Crystal & Case & Theory & Ge Bader charge q (ground state) [e] & Bader charge difference Δq of Ge (defective minus pristine crystal) [e] \\
\hline
diamond-cubic germanium & O–Al defect pair (O_i–Al_Ge), at the measured lattice, charge -1, atom: Ge with 1 O at 1.76 Å and 3 Ge at 2.42 to 2.43 Å, 1.8 Å from the defect & r2SCAN & 0.59 & 0.59 \\